Simulation summary

We ran r²SCAN on TaWN₂ in Cm, no. 8 and found that its electronic DOS in a window of about ±0.2 eV centered on the Fermi energy is 0.469 states/eV per atom.
When Hf₆FeGa₂ in P-62m, no. 189 is calculated with DFT-LDA, the electronic DOS in a window of about ±0.2 eV centered on the Fermi energy is 1.063 states/eV per atom.